First-principles data

Fe2CoNi [R3m], (11-20) surface, 3.7 Å film by DFT-PBEsol -> surface energy per unit area 2.69 J/m2